First-principles data

θ-aluminum oxide in C2/m, fluorine–fluorine defect pair (F_O–F_O), charge -1, spin 1/2, on the O site with 3 Al at a mean 1.83 Å and the O site with 3 Al at a mean 1.79 Å, about C1 symmetry, nucleus: Al with 2 O at 1.83 to 1.87 Å, 1 F at 1.98 Å and 1 Al at 2.46 Å, with the most spin by PBEsol on HSE06 geometries → Voronoi spin population of the atom 0.254 electrons